Simulation summary

| formula | method | result |
|---|---|---|
| CoSi2 on Si, type B, 1/3 P in plane 2, doped to 3 × 10²⁰ cm⁻³ | Our DFT code (r2SCAN) | electron barrier 0.236 eV; Fermi level's depth in the slab's own bands 0.00 eV; log10 of the p-type contact resistivity -8.49 Ω cm² |
| Zr₃Si₅–Si junction (Ga fraction 2/3 in atomic layer 2, doping density N = 3 × 10²⁰ cm⁻³) | Our DFT code (r2SCAN) | electron barrier 0.489 eV; Fermi level's depth in the slab's own bands 0.00 eV; log10 of the p-type contact resistivity -8.87 Ω cm² |
| La-first Y₃Si₅/Si interface with 1/3 Sn in plane 1 and a doping concentration of 2.5 × 10²⁰ cm⁻³ | PBEsol interface lineup with HSE06 bulk band edges including spin-orbit coupling | electron barrier 0.537 eV |
| type-B NiSi₂/Si interface (Pt first, 1/3 Al in plane 2, doping 3 × 10²⁰ cm⁻³) | VASP (PBE) | electron barrier 0.619 eV; Fermi level's depth in the slab's own bands 0.041 eV; log10 of the p-type contact resistivity -9.20 Ω cm² |